[r2SCAN] Cs2La2SSe3 (space group P3m1): min. optical phonon freq. at Γ (imag. as negative) = 31.50 cm^-1, mean electronic dielectric constant ε∞ = 4.705, long-wavelength index of refraction (isotropic average) = 2.169, linear birefringence (e-ray index minus o-ray index) = -0.182
[SCAN+rVV10] CoPd5 (space group P-62m): atomic volume = 14.2 Å³ per atom